DFT results

| formula | space group | system | expt. | functional | remark | result |
|---|---|---|---|---|---|---|
| ordered Hf<sub>0.5</sub>Zr<sub>0.5</sub>N | P4/mmm | pressure: 9 GPa | - | rSCAN | - | DOS within ~0.2 eV of E<sub>F</sub> 0.293 states/eV per atom; mean Fermi speed 10.55 10⁵ m/s |
| ZnO | R-3m | fixed NiO cell | unstrained ZnO (P63mc): bulk modulus 139.4 GPa (adiabatic) | MACE-MPA-0 (machine-learned potential) | - | bulk modulus B 240 GPa |
| ordered ZrSe<sub>1.5</sub>S<sub>0.5</sub> | Cm | biaxial ε<sub>∥</sub> = +0.5%, (100) plane | - | GFN1-xTB (tight binding) | doubtful: it relaxed to a cell whose proportions differ from the given one's by over 8% | volume per atom 23.9 Å^3/atom |
| CuPdCo | P-3m1 | - | - | PW91 | - | DOS within ~0.2 eV of E<sub>F</sub> 0.925 states/eV per atom; spin polarization near E<sub>F</sub> -61.98 %; largest local magnetic moment (spin contribution) 1.774 μB |